Formula  Space group  Case  Method  Result
RuI3 (ruthenium triiodide)  R-3, No. 148  free-standing 2D crystal, layer count 3  LDA  density of states N(E) averaged over approximately E_F ± 0.2 eV 1.119 states/eV per atom
filled skutterudite SrRu4Sb12  -  Bi on the Sb site, sublattice concentration 1/24  r2SCAN  substitution energy E_sub 0.47 eV